r2SCAN meta-GGA predicts that ScNb4Ge3 (I4/mcm) has an enthalpy of formation of -0.52 eV atom⁻¹.